Simulation summary

Si₅C (space group No. 119) by PBEsol+D3(BJ) → mean density of states in a window of roughly ±0.2 eV centred on EF 0.055 states/eV per atom
V₂TiN (space group No. 129) by AM05 (remark: doubtful: it includes the strain energy of another functional's geometry) → enthalpy of formation -1.0 eV atom⁻¹
Mn₆Ta₃Zr₂Hf (space group No. 65) by PBEsol (remark: doubtful: it relaxed to a cell whose proportions differ from the given one's by over 8%) → total magnetic moment per atom 0.1 Bohr magnetons per atom
Sr5MgO6 (space group C2/m), +3% biaxial strain in the (100) plane by r2SCAN (remark: doubtful: two programs disagree under PBEsol) → E_strain 16.60 meV/atom
CsMg4Bi3 (space group P4/mmm) by PBEsol+D3(BJ) → C13 16.24 GPa, C33 38.26 GPa, C44 16.52 GPa, VRH Poisson's ratio 0.235, longitudinal wave velocity of the polycrystalline aggregate 2.970 km/s, shear sound speed (polycrystalline) 1.749 km/s
LiZrIrPb (space group F-43m) by PBEsol → volume 17 Å³/atom
MgSe (space group No. 160), [11̄00] axis strained uniaxially by +1% by r2SCAN → volume 26 Å³/atom
ZnPbSeTe (space group No. 156), lattice parameters set to CdZnSeTe values by r2SCAN → lowest zone-centre optic mode frequency (negative when imaginary) -38.92 cm⁻¹